According to HSE06, the barium hafnium manganese oxide Ba2HfMnO6 (Fm-3m, No. 225) (remark: not the ground state) has a lowest zone-centre optic mode frequency (negative when imaginary) of 131.2 1/cm.